Calculated properties

rhombohedral CGeSn2 [No. 160], uniaxially strained by +1% along [1-100] by optB88-vdW → density of states N(E) averaged over approximately E_F ± 0.2 eV 0.184 states/eV per atom, avg. Fermi velocity v_F 4.369 10⁵ m/s